- monoclinic HfO2 [P21/c], Cu on Hf's site, charge -3, atom: Hf with 7 O at 1.95 to 2.32 Å, 3.4 Å from the defect: DFT-r2SCAN QTAIM atomic charge of Hf in the ground state 2.63 e, defect-induced change in the Bader charge on hafnium -0.03 e
- amorphous SiO₂ after drying, with 1.4 free OH/nm² and exposed, strained Si centers, Hf atom (in C3H9HfO3; bonded to 3 O, and to 3 O of the surface) of reacted Hf(OMe)4 (split into C3H9HfO3 (on O and Si) and CH3O (on Si)), 0.69 nm⁻² coverage: r2SCAN on r2SCAN+rVV10 geometries (remark: one small patch, and a learned potential made the glass; the surface is metastable, as it has a lower form; other products may be lower) Q_Bader of Hf (ground state) 2.62 e, Hf Bader charge (core-hole state, incl. hole charge) 2.78 e, Bader electrons gained by the adsorbate upon core-hole creation (overestimates the charge transfer) 0.37
- ordered Hf₀.₅Zr₀.₅O₂ [#7], vacancy–vacancy complex (VO–VO), polar orthorhombic phase, Hf and Zr in alternate (001) planes, charge 0, on the O site with 2 Hf at 2.12 to 2.24 Å and 2 Zr at 2.15 to 2.26 Å, atom: Hf with 5 O at 2.07 to 2.18 Å, 2.1 Å from the defect: DFT-r2SCAN (remark: the vacancy's electrons may be shared out unevenly) QTAIM atomic charge of Hf in the ground state 2.14 e, defect-induced change in the Bader charge on hafnium -0.52 e